First-principles data

With r²SCAN, we obtain for YIr3B2 in P6/mmm, #191 a calculated density of 14.23 g cm⁻³, an energy relative to competing phases of 13 meV/atom, a cohesion energy of 7.07 eV atom⁻¹ and a density of states at the Fermi level of 0.30 per eV per atom.
With r²SCAN, we obtain for Zr5Si2As2 in Cmce, #64 a ΔH_f of -1.14 eV atom⁻¹.